Calculated properties

Crystal	Symmetry	Case	Theory	Remark	Surface energy per unit area [J/m²]
Ta2Ni3Si	P63/mmc	(0001) surface	r2SCAN	-	2.6
orthorhombic GdLu3O6 (gadolinium lutetium oxide)	Ibca, no. 73	(100) slab	r2SCAN	-	2.4
monoclinic KAgTa2Si4O14	P2_1, no. 4	(110) slab	r2SCAN	may be polar	1.3
LaNiP	P63/mmc	(10-13) surface, no spin	r2SCAN	-	1.3
Dy3PbB	Pm-3m	(310) surface	PBEsol	-	1.4
orthorhombic WReB (tungsten rhenium boride)	Ima2, no. 46	(233) slab	r2SCAN	-	3.2
hexagonal Al2WO6 (aluminum tungsten oxide)	P6/mcc, no. 192	(11-21) slab	r2SCAN	perhaps lowered by a distortion	0.7
hexagonal YZrB4 (yttrium zirconium boride)	P6/mmm, no. 191	(11-24) slab	r2SCAN	-	2.6
orthorhombic RbMnHfF7 (rubidium manganese hafnium fluoride)	Cmcm, no. 63	(100) slab	r²SCAN+U	-	0.4
chalcopyrite CdSiAs2	I-42d, no. 122	(102) slab	r²SCAN+rVV10	-	0.8
tetragonal intermetallic AgPb3	P4/mmm, no. 123	(110) slab	r²SCAN+rVV10	-	0.6
triclinic Mg4ZrN4 (magnesium zirconium nitride)	P-1, no. 2	(111) slab	r2SCAN	-	1.4